| Compound | Theory | Sb-Si internuclear distance to the outgoing ligand in the undissociated reactant [angstrom] | Total Wiberg-Mayer bond order to the dissociating ligand | Relaxed force constant of the breaking bond [N/m] | QTAIM charge of the leaving ligand in the reactant [e] | Electronic bond dissociation energy without fragment relaxation [kJ mol⁻¹] |
|---|---|---|---|---|---|---|
| the gas-phase reaction SbH2(SiH3) → SbH2 + SiH3 | PBE0-D3(BJ) | 2.574 | 1.02 | 138 | 0.05 | 253 |